YbCo2 [No. 227], Ni atom occupying a Co lattice site, 1 in 16 by GGA-PBEsol → cell length a 7.005 Å, mean distance between the dopant and its 6 nearest neighbours 2.500 Å, relative change in volume per atom -0.009 %